P42/mnm SnO₂ with [Te_Sn] = 1.1×10²¹ cm⁻³ (4.17% of Sn sites), neutral dopants in a periodic supercell, undoped r2SCAN lattice parameters, without SOC by TASK on r²SCAN geometries (remark: not checked against measurements) → mean energy of the Te p level in the conduction band (above the valence band edge) 5.90 eV, bottom of the Te p level in the conduction band (above the valence band edge) 5.64 eV, top of the Te p level in the conduction band (above the valence band edge) 6.27 eV, filling of the Te p level in the conduction band 0.0 %, share on Te of the Te p level in the conduction band 39 %